Computed values

compound	functional	remark	result
reaction Mo(CH2CHCH2)(Cp)* → Mo(CH2CHCH2)* + (Cp)* on Mo(111)	harmonic transition-state theory on r²SCAN+rVV10//rev-vdW-DF2	the same calculation in rev-vdW-DF2 missed its lab check on barriers; DFT didn't follow the whole path	log10 of the forward rate coefficient in s⁻¹ at 200 °C 1.7; log10 of the forward rate coefficient in s⁻¹ at 300 °C 3.6; log10 of the forward rate coefficient in s⁻¹ at 400 °C 4.9; log10(k$_{rev}$/s⁻¹) at 300 °C, per site at unit coverages 0.7
BO* + * → B* + O* on Ru(10$\bar{1}$5), with * a surface site	harmonic transition-state theory on RPBE//rev-vdW-DF2	the barrier may be too low, as DFT didn't follow the whole path	log10 of the forward rate coefficient in s⁻¹ at 200 °C -4.5; log10 of the forward rate coefficient in s⁻¹ at 300 °C -1.5; log10 of the forward rate coefficient in s⁻¹ at 400 °C 0.6; log10(k$_{rev}$/s⁻¹) at 300 °C, per site at unit coverages 2.4
cyclo[C(CH$_2$)CHCHCHCH]* + O* → cyclo[C(CH)CHCHCHCH]* + OH* on Ir(111)	harmonic transition-state theory on optB88-vdW//rev-vdW-DF2	the same calculation in rev-vdW-DF2 missed its lab check on barriers	log10 k$_{fwd}$ (s⁻¹ per site, unit coverages) at 200 °C -2.4; log10 k$_{fwd}$ (s⁻¹ per site, unit coverages) at 300 °C 0.3; log10 k$_{fwd}$ (s⁻¹ per site, unit coverages) at 400 °C 2.2; log10(k$_{rev}$/s⁻¹) at 300 °C, per site at unit coverages 8.3
BO* + * → B* + O* on Rh(211), with * a surface site	harmonic transition-state theory on r²SCAN+rVV10//rev-vdW-DF2	the same calculation in rev-vdW-DF2 missed its lab check on barriers; the slab's lower magnetic state isn't used	log10 of the forward rate coefficient in s⁻¹ at 200 °C -6.8; log10 of the forward rate coefficient in s⁻¹ at 300 °C -3.5; log10 of the forward rate coefficient in s⁻¹ at 400 °C -1.1; log10(k$_{rev}$/s⁻¹) at 300 °C, per site at unit coverages 3.8